Calculated properties

| Crystal | System | Method | Remark | Transition level above valence band of bixbyite In2O3 (+1/0) [eV] |
|---|---|---|---|---|
| interstitial oxygen near the interface between amorphous Al2O3 and bixbyite In2O3(001) | 2.7 Å into the amorphous Al2O3 from interface 2, bonded to 1 Al + 1 In + 1 O at charge +2, bonded to 3 Al at charge -2 | TASK | one site in one model; one charge is only metastable; the glass itself may hold the carrier; its depth differs with its charge; the same calculation in HSE06 missed its lab check | 0.33 |